Calculated properties

3C-silicon carbide [F-43m], Si interstitial (Si_i), 3C polytype, charge +2, spin 1, about C3v symmetry, nucleus: Si with 4 C at 1.81 to 2.00 Å and 1 Si at 2.40 Å, 2.4 Å from the atom with the most spin, mean of 3 alike
functional: DD-PBE0 on HSE06 geometries
remark: the ground state is unsure; the cell is far too small for this state; the isotropic part lacks core polarization
Si-29 contact hyperfine constant: -3.94 MHz
anisotropic ²⁹Si hyperfine constant b (A∥ = a + 2b): -1.75 MHz

diamond cubic Si [Fd-3m], Ag on Si's site next to interstitial H, charge 0, spin 1, about C3v symmetry, nucleus: Si with 3 Si at 2.32 to 2.33 Å and 1 Ag at 2.44 Å, with the most spin, mean of 3 alike
functional: HSE06
remark: not fully relaxed; the isotropic part lacks core polarization
Si-29 contact hyperfine constant: -44.2 MHz
anisotropic ²⁹Si hyperfine constant b (A∥ = a + 2b): -19.0 MHz

beta-Si3N4 [P63/m], interstitial Rh, charge +1, spin 1, about S6 symmetry, nucleus: Si with 4 N at 1.72 to 1.76 Å, 3.47 Å from the atom with the most spin, mean of 6 alike
functional: DD-PBE0 on HSE06 geometries
remark: the isotropic part lacks core polarization
Si-29 contact hyperfine constant: 1.62 MHz
anisotropic ²⁹Si hyperfine constant b (A∥ = a + 2b): -0.31 MHz